Simulation summary

- amorphous InGaZnO4 with a low mass density of 5.53 g cm⁻³, O atom (neighbours Ga at 1.82 Å (which has 4 O), In at 2.13 Å (3 O), In at 2.20 Å (6 O); 2.95 Å from the defect) at an O vacancy holding one H (charge -1; as H on metal; the missing O was bonded to 2 In and 1 Zn; nearest metals Zn at 1.7 Å, In at 1.7 Å, In at 2.3 Å, Zn at 3.2 Å and In at 3.3 Å): LAK on r2SCAN geometries (remark: such values missed their lab check; a learned potential made the glass; metals trap two of the electrons, and in HSE06 such forms are almost never as stable as charge +1) quadrupole coupling C_Q of ¹⁷O 5.25 MHz, field-gradient asymmetry η 0.35